{"compound": "Ir(111), with a quarter layer of O in fcc hollows (2×2)", "system": "Br atom (bonded to Ir of the surface) of adsorbed atomic Br, coverage 0.98 per nm²", "method": "r²SCAN ΔSCF on r²SCAN+rVV10 geometries", "remark": "not checked against measurements", "core-level Br 3d5/2 binding-energy shift (relative to Br bonded to H in gaseous HBr, after adding the adsorbate-free surface's work function) [eV]": -4.32, "initial-state part of the Br 3d5/2 shift (relative to Br bonded to H in gaseous HBr, after adding the adsorbate-free surface's work function) [eV]": -0.22, "final-state (screening) part of the Br 3d5/2 shift (relative to Br bonded to H in gaseous HBr, after adding the adsorbate-free surface's work function) [eV]": -4.10}
{"compound": "Ga2O3 (amorphous)", "system": "O atom (bonded to 3 Ga; 2.48 Å from the defect) at an O vacancy holding one H (charge -1; as H on metal; the missing O was bonded to 3 Ga; nearest metals Ga at 1.9 Å, Ga at 2.0 Å, Ga at 2.2 Å, Ga at 3.0 Å and Ga at 3.2 Å)", "method": "LAK on r²SCAN geometries", "remark": "such values missed their lab check; a learned potential made the glass; metals trap two of the electrons", "quadrupole coupling C_Q of ¹⁷O [MHz]": 4.54}
{"compound": "ZnO (P63mc) with Ce on 2.78% of the Zn sites (1.2×10²¹ cm⁻³)", "system": "periodic array of neutral dopants, at the undoped r2SCAN lattice, site symmetry m, no spin-orbit coupling", "method": "HSE06 on r²SCAN geometries", "remark": "this method missed its lab check; another form is close in energy, and other methods may prefer it", "Fermi level above the valence band edge [eV]": 3.655, "rise of the absorption edge [eV]": 1.272, "optical effective mass of the electrons [m_e]": 0.442, "unscreened plasma energy [eV]": 1.91}
{"compound": "alpha-cristobalite SiO2 (101) surface carrying 4.9 × 10¹⁴ single silanols/cm²", "system": "band of the bend of HfH bonded to two Cl and two O (mixed with the motion of the slab's own bonds; Si-O stretch of OH bonded to Hf and Si; one mode per cell) at the reacting site after the step O-HfCl3* + H2 → O-HfHCl2* + HCl (earlier: HfCl4 binds at O-H and loses Cl as HCl), in-plane cell area of 1.6 nm²", "method": "rev-vdW-DF2", "remark": "not checked against measurements; the product may have lower forms; less sure, as it couples to atoms that were held", "infrared intensity (per cell, field normal to the surface) [km/mol]": 96}